HSE06+D3(BJ) predicts that C2H4Sb4 in P21/c, monoclinic (+2% equibiaxial strain in (010), other strain components zero) has a density of states within about 0.4 eV of the Fermi level of 0.119 states/eV per atom.
GGA-PBEsol gives AgCuPd4Sn2 in P4/nmm, tetragonal (at p = 4 GPa) a density of states within about 0.4 eV of the Fermi level of 0.389 states/eV per atom.
optB86b-vdW gives Au2CoTa3Zn6 in Cmmm, orthorhombic (remark: not the ground state) a density of states within about 0.4 eV of the Fermi level of 0.559 states/eV per atom, a spin polarisation near the Fermi level of -24.11 % and a largest spin moment on one atom of 1.161 μB.
r²SCAN predicts that Ga7N5P2 in I-4m2, tetragonal (uniaxial strain ∥ [001]: +1%) has a density of states within about 0.4 eV of the Fermi level of 0.063 states/eV per atom, an energy relative to the unstrained cell of 0.520 meV/atom and a uniaxial stress, positive in tension of 1.323 GPa.